Within r2SCAN+rVV10, sulphur trioxide (SO3) (P2_1/c, No. 14) is found to have an electrons per atom (filled shells, S 3p) of 1.5, a band centre from the valence band top (filled shells, S 3p) of -6.34 eV, an electrons per atom (filled shells, O 2p) of 4.7 and a band centre from the valence band top (filled shells, O 2p) of -2.55 eV.

Mg1 Nb4 Pt5 (P4/mmm, No. 123) was studied in r2SCAN, where its electrons per atom (filled shells, Nb 4d) equals 4.2, its band centre from the Fermi level (filled shells, Nb 4d) equals -2.62 eV, its electrons per atom (filled shells, Pt 5d) equals 8.9 and its band centre from the Fermi level (filled shells, Pt 5d) equals -4.10 eV.

Within r2SCAN, Ca3Al2TiO8 (P21) is found to have an electrons per atom (filled shells, Al 3p) of 0.7, a band centre from the valence band top (filled shells, Al 3p) of -3.72 eV, an electrons per atom (filled shells, Ti 3d) of 2.0, a band centre from the valence band top (filled shells, Ti 3d) of -3.26 eV, an electrons per atom (filled shells, O 2p) of 5.2 and a band centre from the valence band top (filled shells, O 2p) of -2.33 eV.

Np1 Pb2 Rb3 Te6 (C2/m, No. 12) was studied in r2SCAN+rVV10, where its electrons per atom (filled shells, Np 5f) equals 4.0, its band centre from the Fermi level (filled shells, Np 5f) equals -0.86 eV, its electrons per atom (filled shells, Te 5s) equals 1.8, its band centre from the Fermi level (filled shells, Te 5s) equals -9.98 eV, its electrons per atom (filled shells, Te 5p) equals 4.6 and its band centre from the Fermi level (filled shells, Te 5p) equals -1.37 eV.

Ba8RhPtAu2 (P2/m) was studied in r2SCAN, where its electrons per atom (filled shells, Ba 5p) equals 6.0, its band centre from the Fermi level (filled shells, Ba 5p) equals -14.32 eV, its electrons per atom (filled shells, Rh 4d) equals 9.1, its band centre from the Fermi level (filled shells, Rh 4d) equals -1.78 eV, its electrons per atom (filled shells, Pt 5d) equals 9.5 and its band centre from the Fermi level (filled shells, Pt 5d) equals -2.98 eV.

In1 Sc2 Y1 (I-4m2, No. 119) was studied in r2SCAN, where its electrons per atom (filled shells, In 5p) equals 2.7 and its band centre from the Fermi level (filled shells, In 5p) equals -1.82 eV.

Within r2SCAN+rVV10, Se3 Te1 W2 (Pm, No. 6) is found to have an electrons per atom (filled shells, W 5d) of 5.0, a band centre from the Fermi level (filled shells, W 5d) of -3.16 eV, an electrons per atom (filled shells, Te 5s) of 1.8, a band centre from the Fermi level (filled shells, Te 5s) of -11.50 eV, an electrons per atom (filled shells, Te 5p) of 4.1 and a band centre from the Fermi level (filled shells, Te 5p) of -3.17 eV.

Ce1 Cu2 S4 Tl2 (C2/m, No. 12) was studied in r2SCAN, where its electrons per atom (filled shells, Tl 6s) equals 1.9, its band centre from the valence band top (filled shells, Tl 6s) equals -4.92 eV, its electrons per atom (filled shells, Tl 6p) equals 0.9, its electrons per atom (filled shells, Ce 5d) equals 2.2, its electrons per atom (filled shells, Ce 4f) equals 1.1 and its band centre from the valence band top (filled shells, Ce 4f) equals -1.19 eV.

Ge1 I8 Rb3 Tl3 (R-3m, No. 166) was studied in r2SCAN+rVV10, where its electrons per atom (filled shells, Rb 4p) equals 6.0, its band centre from the valence band top (filled shells, Rb 4p) equals -10.01 eV, its electrons per atom (filled shells, Tl 6s) equals 2.0, its band centre from the valence band top (filled shells, Tl 6s) equals -3.73 eV, its electrons per atom (filled shells, Tl 6p) equals 0.9 and its electrons per atom (filled shells, Ge 4s) equals 2.0.

Be1 Mg1 Te2 (I-42d, No. 122) was studied in r2SCAN+rVV10, where its electrons per atom (filled shells, Te 5s) equals 1.6, its band centre from the valence band top (filled shells, Te 5s) equals -10.55 eV, its electrons per atom (filled shells, Te 5p) equals 4.7 and its band centre from the valence band top (filled shells, Te 5p) equals -2.04 eV.

Ba2 Cu1 Mo1 O6 (C2, No. 5) was studied in r2SCAN+U, where its electrons per atom (filled shells, O 2p) equals 5.1 and its band centre from the valence band top (filled shells, O 2p) equals -2.40 eV.

C1 Er5 Si3 (P6_3/mcm, No. 193) was studied in r2SCAN, where its electrons per atom (filled shells, Er 5d) equals 2.0, its electrons per atom (filled shells, Si 3p) equals 3.1, its band centre from the Fermi level (filled shells, Si 3p) equals -1.89 eV, its electrons per atom (filled shells, C 2p) equals 3.2 and its band centre from the Fermi level (filled shells, C 2p) equals -1.78 eV.

C3 Ge3 Ti4 V2 (C2/c, No. 15) was studied in r2SCAN, where its electrons per atom (filled shells, Ge 4p) equals 2.9, its band centre from the Fermi level (filled shells, Ge 4p) equals -3.59 eV, its electrons per atom (filled shells, C 2p) equals 3.3 and its band centre from the Fermi level (filled shells, C 2p) equals -4.06 eV.

Within r2SCAN, In2 La1 (Imma, No. 74) is found to have an electrons per atom (filled shells, In 5p) of 2.0 and a band centre from the Fermi level (filled shells, In 5p) of -2.45 eV.

Au1 O8 Rb1 Se2 (C2/m, No. 12) was studied in r2SCAN, where its electrons per atom (filled shells, Rb 4p) equals 6.0, its band centre from the valence band top (filled shells, Rb 4p) equals -7.73 eV, its electrons per atom (filled shells, Au 5d) equals 8.8, its band centre from the valence band top (filled shells, Au 5d) equals -3.33 eV, its electrons per atom (filled shells, Se 4p) equals 1.5 and its band centre from the valence band top (filled shells, Se 4p) equals -5.38 eV.

Within r2SCAN, Au1 Ni4 Pu1 (F-43m, No. 216) is found to have an electrons per atom (filled shells, Pu 6d) of 3.3, a band centre from the Fermi level (filled shells, Pu 6d) of -3.25 eV, an electrons per atom (filled shells, Pu 5f) of 5.2, a band centre from the Fermi level (filled shells, Pu 5f) of -1.44 eV, an electrons per atom (filled shells, Ni 3d) of 8.8 and a band centre from the Fermi level (filled shells, Ni 3d) of -1.76 eV.

Mn2 Na2 S6 Sn1 (C2/m, No. 12) was studied in r2SCAN, where its electrons per atom (filled shells, Mn 3d) equals 5.2, its band centre from the valence band top (filled shells, Mn 3d) equals -2.95 eV, its electrons per atom (filled shells, Sn 5s) equals 1.2, its band centre from the valence band top (filled shells, Sn 5s) equals -8.27 eV, its electrons per atom (filled shells, Sn 5p) equals 2.0 and its electrons per atom (filled shells, S 3p) equals 4.8.

Within r2SCAN, Al9 Ru2 (P2_1/c, No. 14) is found to have an electrons per atom (filled shells, Ru 4d) of 7.8, a band centre from the Fermi level (filled shells, Ru 4d) of -2.67 eV, an electrons per atom (filled shells, Al 3p) of 2.0 and a band centre from the Fermi level (filled shells, Al 3p) of -3.69 eV.

Al2 N2 O3 Si1 Sr1 (P2_12_12_1, No. 19) was studied in r2SCAN, where its electrons per atom (filled shells, Al 3p) equals 0.8, its band centre from the valence band top (filled shells, Al 3p) equals -3.61 eV, its electrons per atom (filled shells, Si 3p) equals 1.1, its band centre from the valence band top (filled shells, Si 3p) equals -4.19 eV, its electrons per atom (filled shells, O 2p) equals 5.2 and its band centre from the valence band top (filled shells, O 2p) equals -3.02 eV.

Within r2SCAN+rVV10, As1 H1 Se2 (P-1, No. 2) is found to have an electrons per atom (filled shells, As 4s) of 1.8, a band centre from the valence band top (filled shells, As 4s) of -11.00 eV, an electrons per atom (filled shells, As 4p) of 2.8, an electrons per atom (filled shells, H 1s) of 0.6, a band centre from the valence band top (filled shells, H 1s) of -5.48 eV and an electrons per atom (filled shells, Se 4p) of 4.3.

Within r2SCAN, Ge4 Mn4 Y3 (Immm, No. 71) is found to have an electrons per atom (filled shells, Ge 4p) of 3.4 and a band centre from the Fermi level (filled shells, Ge 4p) of -2.93 eV.

Cd1 O7 P2 Ra1 (P-1, No. 2) was studied in r2SCAN, where its electrons per atom (filled shells, Cd 4d) equals 9.9, its band centre from the valence band top (filled shells, Cd 4d) equals -5.95 eV, its electrons per atom (filled shells, P 3p) equals 1.1, its band centre from the valence band top (filled shells, P 3p) equals -4.98 eV, its electrons per atom (filled shells, O 2p) equals 5.1 and its band centre from the valence band top (filled shells, O 2p) equals -2.58 eV.

BaAcTcN4 (P21/m) was studied in r2SCAN, where its electrons per atom (filled shells, Tc 4d) equals 4.7, its band centre from the valence band top (filled shells, Tc 4d) equals -3.87 eV, its electrons per atom (filled shells, N 2p) equals 4.0 and its band centre from the valence band top (filled shells, N 2p) equals -1.77 eV.

Within r2SCAN, Al10 La1 Pd2 (Fmmm, No. 69) is found to have an electrons per atom (filled shells, Al 3p) of 2.1 and a band centre from the Fermi level (filled shells, Al 3p) of -4.16 eV.

Within r2SCAN+U, K2Cu(SO4)Cl2 (Pnma) is found to have an electrons per atom (filled shells, K 3p) of 6.0, a band centre from the valence band top (filled shells, K 3p) of -11.26 eV, an electrons per atom (filled shells, Cu 3d) of 9.3, a band centre from the valence band top (filled shells, Cu 3d) of -3.18 eV, an electrons per atom (filled shells, S 3p) of 1.2 and a band centre from the valence band top (filled shells, S 3p) of -6.33 eV.

Al1 In1 Sb2 (R3m, No. 160) was studied in r2SCAN+rVV10, where its electrons per atom (filled shells, In 5s) equals 1.1, its band centre from the valence band top (filled shells, In 5s) equals -6.01 eV, its electrons per atom (filled shells, In 5p) equals 1.9, its electrons per atom (filled shells, Al 3p) equals 1.9, its electrons per atom (filled shells, Sb 5s) equals 1.4 and its band centre from the valence band top (filled shells, Sb 5s) equals -9.51 eV.

Within r2SCAN, Ni3Rh2Pt3 (Immm) is found to have an electrons per atom (filled shells, Ni 3d) of 8.7, a band centre from the Fermi level (filled shells, Ni 3d) of -2.12 eV, an electrons per atom (filled shells, Rh 4d) of 8.2, a band centre from the Fermi level (filled shells, Rh 4d) of -2.98 eV, an electrons per atom (filled shells, Pt 5d) of 9.0 and a band centre from the Fermi level (filled shells, Pt 5d) of -3.75 eV.

Within r2SCAN, TaNb3Ru2 (Cmmm) is found to have an electrons per atom (filled shells, Ta 5d) of 4.1, a band centre from the Fermi level (filled shells, Ta 5d) of -2.18 eV, an electrons per atom (filled shells, Nb 4d) of 4.1, a band centre from the Fermi level (filled shells, Nb 4d) of -2.86 eV, an electrons per atom (filled shells, Ru 4d) of 7.2 and a band centre from the Fermi level (filled shells, Ru 4d) of -3.29 eV.

In1 Ti2 V1 (P4/mmm, No. 123) was studied in r2SCAN, where its electrons per atom (filled shells, In 5p) equals 2.6 and its band centre from the Fermi level (filled shells, In 5p) equals -2.71 eV.

Fe1 S6 Ta3 (P6_322, No. 182) was studied in r2SCAN, where its electrons per atom (filled shells, Fe 3d) equals 6.4, its band centre from the Fermi level (filled shells, Fe 3d) equals -2.98 eV, its electrons per atom (filled shells, Ta 5d) equals 4.0, its electrons per atom (filled shells, S 3p) equals 4.5 and its band centre from the Fermi level (filled shells, S 3p) equals -4.14 eV.

Ho2(CO3)3 (I213) was studied in r2SCAN, where its electrons per atom (filled shells, Ho 5d) equals 1.1, its band centre from the valence band top (filled shells, Ho 5d) equals -3.03 eV, its electrons per atom (filled shells, C 2p) equals 1.4, its band centre from the valence band top (filled shells, C 2p) equals -5.24 eV, its electrons per atom (filled shells, O 2p) equals 4.7 and its band centre from the valence band top (filled shells, O 2p) equals -2.52 eV.

Cu1 Ge2 O8 Y2 (Cm, No. 8) was studied in r2SCAN+U, where its electrons per atom (filled shells, Ge 4p) equals 0.9, its band centre from the valence band top (filled shells, Ge 4p) equals -4.42 eV, its electrons per atom (filled shells, O 2p) equals 5.0 and its band centre from the valence band top (filled shells, O 2p) equals -2.67 eV.